First-principles data

Compound; Case; Theory; Remark; Transition level above valence band of 4H-SiC (+1/0) [eV]
regular C-C bond with added H and OH near the interface of SiO2 on the polar faces of 4H-SiC (model 4); distance from interface 1 1.1 Å, within 4H-SiC, (0001) Si-face in contact with SiO2; r2SCAN meta-GGA; "one site in one model; a lower structure may be missing; the defect moves or rebonds away from this site; its depth differs with its charge; the same calculation in HSE06 missed its lab check"; 0.72